Q: What does DFT-LDA give for the (10-10) surface of RbFeMo2O8 (space group P-3m1) (14.6 Å film)?
A: The mean nearest-neighbor separation is 1.822 angstrom, the film thickness measured between the outermost atomic centers is 12.42 angstrom and the smallest interatomic separation is 1.645 angstrom.

Q: What does DFT (PBE) give for a (010)-oriented orthorhombic NiGe surface (8.7 Å film)?
A: The mean nearest-neighbor separation is 2.338 angstrom, the film thickness measured between the outermost atomic centers is 6.939 angstrom and the smallest interatomic separation is 2.320 angstrom.

Q: What does DFT (PBEsol) give for a (11-20)-oriented film of CaSi2 (about 8 Å thick, with Mg for the outermost Ca)?
A: The mean nearest-neighbor separation is 2.619 angstrom, the vertical distance between the top and bottom atoms is 6.382 angstrom and the first-neighbor distance from a substitutional site to the film's host atoms is 3.203 angstrom.

Q: What does DFT (PBEsol) give for a (11-20)-oriented PdPtTe2 surface (space group R3m, No. 160) (6.0 Å film)?
A: The mean nearest-neighbor separation is 2.590 angstrom, the film thickness measured between the outermost atomic centers is 4.307 angstrom and the smallest interatomic separation is 2.554 angstrom.